Simulation summary

When Ir1 O1 Sc3 in Pm-3m is calculated with DFT (r2SCAN), the minimum scandium–oxygen bond distance d_min is 2.15 Å and the minimum scandium–iridium bond distance d_min is 3.03 Å. We ran r²SCAN+rVV10 on (NH4)2HAsO4 in P21/c and found that its minimum hydrogen–oxygen bond distance d_min is 1.01 Å, its minimum nitrogen–hydrogen bond distance d_min is 1.03 Å and its minimum arsenic–oxygen bond distance d_min is 1.68 Å. We ran r²SCAN+rVV10 on Cs3Tl2I2Br5 in I4/mmm and found that its minimum thallium–bromine bond distance d_min is 2.87 Å, its minimum thallium–iodine bond distance d_min is 3.10 Å and its minimum cesium–bromine bond distance d_min is 3.78 Å. We ran DFT (r2SCAN) on NaMgBeF5 in C2/c and found that its minimum beryllium–fluorine bond distance d_min is 1.56 Å, its minimum magnesium–fluorine bond distance d_min is 1.90 Å and its minimum sodium–fluorine bond distance d_min is 2.17 Å. We ran DFT (r2SCAN) on Cs2TlF6 in Fm-3m and found that its minimum thallium–fluorine bond distance d_min is 2.11 Å and its minimum cesium–fluorine bond distance d_min is 3.25 Å. We ran DFT (r2SCAN) on B1 In1 Ti3 in Pm-3m and found that its minimum titanium–boron bond distance d_min is 2.16 Å and its minimum titanium–indium bond distance d_min is 3.05 Å. We ran DFT (r2SCAN) on Cs1 F6 Na1 Th1 in P-3 and found that its minimum sodium–fluorine bond distance d_min is 2.27 Å, its minimum thorium–fluorine bond distance d_min is 2.29 Å and its minimum cesium–fluorine bond distance d_min is 2.92 Å. We ran DFT (r2SCAN) on NbSn in Cmcm and found that its minimum niobium–tin bond distance d_min is 2.82 Å. When C4H12Cl9NW3 in P-3m1 is calculated with r²SCAN+rVV10, the minimum hydrogen–carbon bond distance d_min is 1.09 Å, the minimum nitrogen–carbon bond distance d_min is 1.50 Å and the minimum tungsten–chlorine bond distance d_min is 2.39 Å. When F12 Mn1 Na6 in P-1 is calculated with r²SCAN+U, the minimum manganese–fluorine bond distance d_min is 1.81 Å, the NN F–F separation is 1.98 Å and the minimum sodium–fluorine bond distance d_min is 2.15 Å. When C8H7CuIN3 in P-1 is calculated with r²SCAN+rVV10, the minimum nitrogen–hydrogen bond distance d_min is 1.02 Å, the minimum carbon–hydrogen bond distance d_min is 1.08 Å, the minimum carbon–nitrogen bond distance d_min is 1.34 Å, the NN C–C separation is 1.37 Å, the minimum copper–nitrogen bond distance d_min is 1.94 Å and the minimum hydrogen–iodine bond distance d_min is 2.57 Å. We ran DFT (r2SCAN) on Ag2 Bi3 Na1 S6 in C2/m and found that its minimum silver–sulfur bond distance d_min is 2.78 Å, its minimum bismuth–sulfur bond distance d_min is 2.78 Å and its minimum sodium–sulfur bond distance d_min is 2.86 Å. We ran DFT (r2SCAN) on Ca1 Co1 Ga4 in Pmma and found that its minimum cobalt–gallium bond distance d_min is 2.28 Å and its minimum calcium–cobalt bond distance d_min is 2.94 Å. We ran r²SCAN+U on K2 Mo1 Np1 O6 in I4/mmm and found that its minimum molybdenum–oxygen bond distance d_min is 2.00 Å, its minimum neptunium–oxygen bond distance d_min is 2.02 Å and its minimum potassium–oxygen bond distance d_min is 2.90 Å. We ran DFT (r2SCAN) on Ce2 Fe1 Pt3 Si4 in P-4m2 and found that its minimum platinum–silicon bond distance d_min is 2.43 Å, its minimum iron–silicon bond distance d_min is 2.45 Å and its minimum cerium–silicon bond distance d_min is 3.23 Å. We ran DFT (r2SCAN) on Ba2Ir7O18 in P-1 and found that its minimum iridium–oxygen bond distance d_min is 1.87 Å and its minimum barium–oxygen bond distance d_min is 2.71 Å. We ran DFT (r2SCAN) on Be2 H8 Mg1 Sr1 in P-3 and found that its minimum beryllium–hydrogen bond distance d_min is 1.42 Å, its minimum magnesium–hydrogen bond distance d_min is 1.91 Å and its minimum strontium–hydrogen bond distance d_min is 2.62 Å. When Cu2 F5 Ni1 in Cmcm is calculated with r²SCAN+U, the minimum nickel–fluorine bond distance d_min is 1.94 Å and the minimum copper–fluorine bond distance d_min is 1.99 Å. When Mo1 O24 P6 V3 in P1 is calculated with r²SCAN+U, the minimum phosphorus–oxygen bond distance d_min is 1.51 Å, the minimum vanadium–oxygen bond distance d_min is 1.81 Å and the minimum molybdenum–oxygen bond distance d_min is 1.97 Å. When Lu1 O6 Sb1 Sr2 in R-3 is calculated with DFT (r2SCAN), the minimum antimony–oxygen bond distance d_min is 1.98 Å, the minimum lutetium–oxygen bond distance d_min is 2.18 Å and the minimum strontium–oxygen bond distance d_min is 2.54 Å. When Pt4 Si4 Ti3 in Immm is calculated with DFT (r2SCAN), the minimum platinum–silicon bond distance d_min is 2.31 Å and the minimum titanium–silicon bond distance d_min is 2.70 Å. We ran DFT (r2SCAN) on Ba1 Cu2 In1 in P63/mmc and found that its minimum copper–indium bond distance d_min is 2.63 Å and its minimum barium–copper bond distance d_min is 3.17 Å. When C12H8Cl2CuN4 in P21/c is calculated with r²SCAN+rVV10, the minimum carbon–hydrogen bond distance d_min is 1.08 Å, the minimum carbon–nitrogen bond distance d_min is 1.16 Å, the NN C–C separation is 1.39 Å, the minimum copper–nitrogen bond distance d_min is 2.00 Å and the minimum copper–chlorine bond distance d_min is 2.29 Å. We ran DFT (r2SCAN) on Ru4 Sc3 Ta1 in I4/mmm and found that its minimum scandium–ruthenium bond distance d_min is 2.72 Å and its minimum tantalum–ruthenium bond distance d_min is 2.72 Å. When H1 Na1 S4 in P-1 is calculated with r²SCAN+rVV10, the minimum hydrogen–sulfur bond distance d_min is 1.35 Å, the NN S–S separation is 1.97 Å and the minimum sodium–sulfur bond distance d_min is 2.79 Å. We ran DFT (r2SCAN) on Ba1 Cu2 Ge1 S4 in I-42m and found that its minimum germanium–sulfur bond distance d_min is 2.23 Å, its minimum copper–sulfur bond distance d_min is 2.42 Å and its minimum barium–sulfur bond distance d_min is 3.06 Å. We ran r²SCAN+rVV10 on Ag1 K1 O1 Rb2 in P4/mmm and found that its minimum potassium–oxygen bond distance d_min is 2.62 Å, its minimum rubidium–oxygen bond distance d_min is 2.77 Å and its minimum rubidium–silver bond distance d_min is 3.81 Å. We ran DFT (r2SCAN) on Ac1 N4 Na2 Tc1 in Pmn21 and found that its minimum technetium–nitrogen bond distance d_min is 1.79 Å, its minimum sodium–nitrogen bond distance d_min is 2.33 Å and its minimum actinium–nitrogen bond distance d_min is 2.41 Å. We ran r²SCAN+rVV10 on C6H6ONBr in P21 and found that its minimum hydrogen–oxygen bond distance d_min is 0.99 Å, its minimum carbon–hydrogen bond distance d_min is 1.08 Å, its minimum carbon–nitrogen bond distance d_min is 1.33 Å, its NN C–C separation is 1.39 Å and its minimum carbon–bromine bond distance d_min is 1.90 Å. We ran r²SCAN+rVV10 on H4 Rb6 S1 in Cmcm and found that its minimum rubidium–hydrogen bond distance d_min is 2.84 Å and its minimum rubidium–sulfur bond distance d_min is 3.17 Å. We ran DFT (r2SCAN) on Cs2Pt(CN)4 in Imma and found that its minimum carbon–nitrogen bond distance d_min is 1.16 Å, its minimum platinum–carbon bond distance d_min is 1.98 Å and its minimum cesium–nitrogen bond distance d_min is 3.17 Å. When Cu2 O4 Pd1 in C2/m is calculated with r²SCAN+U, the minimum copper–oxygen bond distance d_min is 1.87 Å and the minimum palladium–oxygen bond distance d_min is 2.00 Å.